Compound, Symmetry, System, Theory, V/N [Å^3/atom]
Mg₃Tm₃Cr₈, Immm, -, DFT-PBE, 19
Pt3NbS4Se4, P3m1, -, PBE+D3(BJ), 19
Ti₅FeSn₂, Amm2, at p = 15 GPa, DFT-PBEsol, 15
MgZnSn₂O₆, R3, (0001) in-plane biaxial strain of +1.2%, DFT-PBEsol, 12